Within GGA-PBEsol, ScAlGa2N4 (Pm, monoclinic) is found to have a shortest Sc nearest-neighbour distance of 2.022 Å and a longest Sc–X distance (X = first-shell neighbor) of 2.116 Å.

YScInN3 (C2/m, monoclinic) was studied in r²SCAN, where its shortest Sc nearest-neighbour distance equals 2.246 Å and its longest Sc–X distance (X = first-shell neighbor) equals 2.375 Å.

Within GGA-PBEsol, ScTaO4 (scandium tantalate) (Pc, monoclinic) is found to have a shortest Sc nearest-neighbour distance of 2.064 Å and a longest Sc–X distance (X = first-shell neighbor) of 2.241 Å.

ordered Sc0.5Al0.5N (Cm, monoclinic) was studied in r²SCAN, where its shortest Sc nearest-neighbour distance equals 2.059 Å and its longest Sc–X distance (X = first-shell neighbor) equals 2.179 Å.

ScIn2AlO6 (Cm) was studied in DFT-LDA, where its shortest Sc nearest-neighbour distance equals 1.920 Å and its longest Sc–X distance (X = first-shell neighbor) equals 2.179 Å.